Simulation summary

Compound, Space group, Method, Lowest optical phonon at Γ (negative if imaginary) by r2SCAN [cm⁻¹], Highest phonon at Γ without the LO shift by r2SCAN [cm⁻¹], Lowest phonon among the waves that double the cell (negative if imaginary) by r2SCAN [cm⁻¹], "Most imaginary phonon (negative, or 0 if there is none) by r2SCAN [cm⁻¹]", Top of the phonon spectrum by r2SCAN [cm⁻¹], Mean phonon frequency by r2SCAN [cm⁻¹]
Li2ThSb2, #164, "r2SCAN+rVV10, harmonic", 97, 313, 29, 0, 342, 178